harmonic transition-state theory on optB88-vdW//rev-vdW-DF2 gives the surface reaction RuCl4(ads) + Zn(ads) → RuCl3(ads) + ZnCl(ads) on Ru(0001) bearing 15.7 preadsorbed Zn per nm² (lateral cell area: 1.02 nm²) (remark: the same calculation in rev-vdW-DF2 missed its lab check on clean surfaces' barriers; the path's real top is probably higher; the barrier may be too low, as DFT didn't follow the whole path; only an estimate, as no saddle converged; may be too fast, as any rise to the separated fragments isn't counted) a log10 of the site-normalized forward rate constant in s⁻¹ at unit coverages, 200 °C of 9.9, a log10 of the site-normalized forward rate constant in s⁻¹ at unit coverages, 300 °C of 10.4 and a log10 of the site-normalized forward rate constant in s⁻¹ at unit coverages, 400 °C of 10.8.
r2SCAN molecular dynamics gives the recoil ejection of W from the surface of bare WC(0001), ending in W (outermost W atom with 3 W-C bonds to the surface, 13.21 eV recoil along the outward surface normal, 0.88 nm² cell, 0 K, single trajectory) an E_⊥(W) at t = 173.84 fs of 0.93 eV, an E_⊥(W) at t = 231.03 fs of 0.56 eV and an E_⊥(W) at t = 303.81 fs of 0.37 eV.
PBEsol gives oxygen-deficient m-ZrO2, S.G. P21/c, 3.12% of the oxygen sublattice vacant without charge compensation (sharing the in-plane lattice of the polar phase's (111) film at 0% biaxial strain, in the orientation where its own energy is lowest, Zr32O62 computational cell) (remark: not checked against measurements; the monoclinic phase is strongly distorted) a largest of the three pseudocubic cell lengths of 5.372 Å.
r2SCAN gives a Ga atom (bonded to 4 O; 3.77 Å from the defect) at interstitial H (charge +1; as a hydroxyl; nearest metals In at 2.6 Å, Zn at 2.7 Å, In at 2.8 Å, Zn at 2.9 Å and In at 3.0 Å) in amorphous multicomponent oxide with In, Ga and Zn cations in a mole ratio of 1:2:1 (remark: not checked against measurements; a learned potential made the glass; without the cell's charged background, about 0.2 eV higher per unit of positive charge; with the core hole its sign may differ) an initial-state Ga 1s core-level shift (CLS) from the mean Ga binding energy in the defect-free film of -0.07 eV and an initial-state Ga 1s core-level shift (CLS) from the same atom's binding energy in the pristine structure of 0.00 eV.